| formula | symmetry | case | functional | remark | surface energy [J/m²] |
|---|---|---|---|---|---|
| TlFeBr3 | Pnma | (001) surface, 22.6 Å film | LDA | doubtful: it includes the strain energy of another functional's geometry | 0.23 |
| Fe₂Nb₂O₇ | C2/m | (1 1 0) face, 10.0 Å film | r²SCAN | - | 0.29 |
| Pt₅Sn | Cmmm | (1 0 0) face, 10.0 Å film | r²SCAN | - | 1.62 |
| URh2Ge2 | P4/nmm | (100) surface, 4.1 Å film | HSE03 | not the ground state; doubtful: it includes the strain energy of another functional's geometry | 1.39 |
| Sc₆S₅ | C2/m | (1 1 0) face, 5.2 Å film | HISS | doubtful: it includes the strain energy of another functional's geometry | 1.15 |
| alpha-Rb2Te | Pnma | (010) surface, 8.2 Å film | PET-OMAD-S+D3(BJ) (machine-learned potential) | - | 0.41 |
| Ni3In4 | C2/m | (001) surface, 4.9 Å film | HSE06 | doubtful: it includes the strain energy of another functional's geometry | 0.99 |
| YScCu₂ | P4/mmm | (1 1 0) face, 4.7 Å film | LDA | doubtful: it includes the strain energy of another functional's geometry | 1.51 |